crystal & system & theory & remark & thermochemical onset at 0 K [eV] \\
\hline
gas-phase dissociative ionization e⁻ + EtC≡CEt → CH3CHCCCH2CH3 + H⁺ + 2 e⁻ & parent molecule: 3-hexyne & PBE0-D3(BJ)//ωB97X-D3(BJ) & - & 17.12 \\
the gas-phase dissociative electron attachment e⁻ + W(SiMe3)F5 → W(SiMe3)F4 + F⁻ & - & ωB97M-V//ωB97X-D3(BJ) & not checked against measurements & 0.90 \\